CdSr$_{2}$Ge$_{2}$OS$_{6}$ [P$\bar{4}$2$_{1}$m]; r2SCAN; formation energy: -1.4 eV per atom